Formula  Case  Theory  Remark  Result
Ge(001)-(2×1), bare except at the reaction site  reaction SnH3* → SnH2* + H* (decomposition of an adsorbed fragment; the group's H moves to a surface Ge atom that is bonded to its site, and its Sn atom bonds to a surface Ge atom that is bonded to its site) at neighbouring atoms of two dimers in one row (Ge-SnH3 and Ge-H), 2.56 nm² surface cell  rev-vdW-DF2//r2SCAN+rVV10  r2SCAN+rVV10 missed its lab check on barriers; a state with two lone dangling bonds may have a lower, spin-polarized form  activation barrier 0.24 eV; reverse barrier 0.16 eV
α-cristobalite SiO2(101) slab with a surface concentration of 4.9 F atoms per nm²  ligand transfer F* + SnCl4 → Cl* + SnFCl3, which hands Cl to a top Si atom (originally bonded to 3 O and 1 F), 1.63 nm² surface cell  ωB97M-V//r2SCAN+rVV10 with a CCSD(T) cluster correction  r2SCAN+rVV10 missed its lab check on barriers  activation barrier (from the adsorbed state) 1.74 eV; transition-state energy (relative to the separated reactants) 1.37 eV; reverse barrier (from the adsorbed products) 0.90 eV; overall barrier (largest rise from any state to a later one, desorption included) 1.74 eV